Simulation summary

Q: What does r²SCAN+rVV10 on rescaled rev-vdW-DF2 geometries give for a single P-for-Co substitution 4.1 Å under the mixed Al–Co termination of CoAl(110) (remark: the same calculation in rev-vdW-DF2 missed its lab check on pure metals; the slab may have a lower magnetic state)?
A: The energy to replace one cobalt atom with phosphorus, referred to gaseous PH<sub>3</sub> less 3/2 H<sub>2</sub> and to ferromagnetic solid cobalt is 2.48 eV.

Task: estimate the r²SCAN+rVV10 result for tetragonal (P42/nmc) HfO2 with Er on 18.8% of the cation sites and compensating vacancies on 4.69% of the O sites (stress-free, one quasi-random Hf26Er6O61 cell) (remark: the tetragonal cell is distorted, and is tetragonal only on average; nearer to cubic than to tetragonal).
Answer: ρ 10.270 g/cm3

Task: estimate the PBE0-D3(BJ)//ωB97X-D3(BJ) result for the gas-phase dissociative electron attachment e⁻ + AlMe(OSiMe3) → Al(OSiMe3) + CH3⁻ (remark: not checked against measurements).
Answer: thermochemical threshold at 0 K 1.54 eV

Task: estimate the r²SCAN+rVV10 result for the reaction O-Hf(MeCp)2(OMe)* + H2O → O-Hf(MeCp)(OH)(OMe)* + MeCpH (co-reactant's ligand exchange; following O-H* + Hf(MeCp)2Me(OMe) → O-Hf(MeCp)2(OMe)* + CH4; the grafted Hf is bonded to one O of the surface) on hydroxylated (101) surface of α-cristobalite SiO<sub>2</sub>, 4.9 OH nm⁻², all single silanols (surface supercell of 1.63 nm²).
Answer: ZPE correction to the activation barrier, relative to the adsorbed state -0.17 eV, zero-point correction to E<sub>TS</sub>, with the separated reactants as the zero of energy -0.05 eV, ΔZPE_ads before reaction 0.12 eV and ZPE contribution to the overall reaction energy, with reactants and products both at infinite separation -0.02 eV

Task: estimate the transition-state theory on rev-vdW-DF2//r²SCAN+rVV10 result for the reaction Ru(tmm)(CO)2* + H2 → RuH(CO)2(tmm·H)* (and then RuC6H8O2 leaves to the gas) on amorphous Si3N4 with 4.3 NH2 and 4.3 NH per nm², carrying the product of Ru(tmm)(CO)3 → Ru(tmm)(CO)2* + CO (1.16 nm² cell, gas at 10 Pa) (remark: not checked against measurements; its edge-sharing tetrahedra may be unusually reactive; one patch of a glass that a learned potential made; the slab has a lower form).
Answer: log10(k/s⁻¹) from the adsorbed state at 250 °C 3.0

Task: estimate the r²SCAN+rVV10 on rev-vdW-DF2 geometries result for an ordered monolayer of the thiol C11H24S (R-SH → RS* + ½ H2, R = undecyl) on bare Au(111) (5.49 molecules per nm², 2 per cell) (remark: not checked against measurements; without the herringbone reconstruction).
Answer: substrate workfunction (WF) before SAM deposition 5.28 eV

Task: estimate the scalar-relativistic r²SCAN result for the isolated neutral Fe–Sr diatomic system (lowest electronic state found, head-on collision, vs. center-of-mass energy) (remark: not checked against measurements).
Answer: apsis of the collision at 1000 eV 0.582 Å and apsis of the collision at 3000 eV 0.4033 Å

Task: estimate the B2GP-PLYP-D3(BJ)//ωB97X-D3(BJ) result for the gas-phase dissociative electron attachment e⁻ + GeMe3(OAc) → GeMe2(OAc) + CH3⁻ (remark: not checked against measurements).
Answer: thermochemical threshold at 0 K 3.50 eV

Task: estimate the RPBE//rev-vdW-DF2 result for bond cleavage in Mo(NH<sub>2</sub>)F<sub>4</sub>* yielding Mo(NH<sub>2</sub>)F<sub>3</sub>* and F* on the Mo/N-terminated (001) facet of β-phase Mo<sub>2</sub>N.
Answer: forward activation barrier from the adsorbed reactant 0.78 eV

Q: What does one-shot HSE06 on r²SCAN+rVV10 orbitals and geometries give for a free-standing (001) film of 6 cation layers cut from polar orthorhombic (Pca21) HfO2 (polar axis c, 1×2 cell, with 2 × (OH⁻ added on the positive face and H⁺ added on the negative face), doped with 2 La for Hf and 1 O vacancy per 52 Å² cell, dopants in the outermost cation layer at the polarization's positive face) (remark: not checked against measurements; sensitive to the arrangement of H; the k-mesh can miss a band edge)?
A: The ionization potential (IP) on the positive-polarization side is 6.85 eV, the ionisation energy I of the surface with negative bound charge is 6.11 eV, the P+ surface electron affinity is 2.06 eV, the electron affinity of the negative polar surface is 1.32 eV and the calculated energy gap (counting any surface states) is 4.8 eV.

Task: estimate the PBEsol result for the band of the Si-H stretch of SiH bonded to three C (5 modes per cell) at the reacting site before the step Si-H* + MoO2Cl2 → Si-MoO2Cl* + HCl on H-passivated 4H-SiC(0001) with one H per top-layer Si atom (simulation cell of 1.0 nm²).
Answer: intensity-weighted band center in the harmonic approximation 2120 cm^-1

Task: estimate the r2SCAN result for Na on Zn's site next to interstitial H in wurtzite ZnO (P63mc) (charge 0, atom: Na with 4 O at 2.18 to 2.27 Å, part of the defect).
Answer: ground-state Bader charge of Na 0.86 e

Task: estimate the HSE06 ΔSCF on r²SCAN geometries result for N on O's site next to Si on Hf's site in monoclinic HfO2 (P21/c) (charge +3, on the O site with 3 Hf at 2.04 to 2.14 Å, atom: N with 2 O at 1.42 to 1.46 Å, 1 Si at 1.82 Å and 1 Hf at 2.55 Å, part of the defect) (remark: such values missed their lab check).
Answer: N 1s core-level binding energy shift relative to substitutional N on the O site in charge state -1 7.00 eV

Q: What does harmonic transition-state theory on r²SCAN+rVV10//rev-vdW-DF2 give for the reaction Ru(EtCp)(dmpd)* + O* → Ru(CH3C(CH)CHC(CH2)CH3)(EtCp)* + OH* on Ru(10-15) (dmpd: 2,4-dimethylpentadienyl) (remark: the same calculation in rev-vdW-DF2 missed its lab check on barriers; a lower minimum lies just before the saddle)?
A: The log₁₀(k<sub>1</sub>/s⁻¹), forward step, per site with θ = 1 for each adsorbed reactant, T = 200 °C is 12.5, the log₁₀(k<sub>1</sub>/s⁻¹), forward step, per site with θ = 1 for each adsorbed reactant, T = 300 °C is 12.5 and the log₁₀(k<sub>1</sub>/s⁻¹), forward step, per site with θ = 1 for each adsorbed reactant, T = 400 °C is 12.5.

Task: estimate the RPBE//PBE0-D3(BJ) result for the gas-phase reaction Nb(CH3O)5 → NbH(CH3O)4 + HCHO (remark: not checked against measurements).
Answer: Δ<sub>r</sub>H(298 K) 163.0 kJ mol⁻¹

Task: estimate the r²SCAN+rVV10 result for HfO<sub>2</sub> (polar orthorhombic Pca2₁) doped with Co on 6.25% of the cation sublattice and charge-balanced by vacancies on 3.12% of O sites (no applied stress, one SQS realization with cell contents Hf<sub>30</sub>Co<sub>2</sub>O<sub>62</sub>).
Answer: cell volume per cation 33.09 Å³, mean displacement of the anions along the polar axis from the cubic fluorite positions 0.263 Å and total magnetic moment of the cell (spin only, ferromagnetic initialization) 6 Bohr magnetons